Calculated properties

In2Ge2O7 [No. 12], under an applied pressure of 9 GPa by GW (G0W0@HSE06) → calculated band-gap energy 5.17 eV; vs expt.: In2Ge2O7 (C2/m) at ambient pressure: band gap 4.43 eV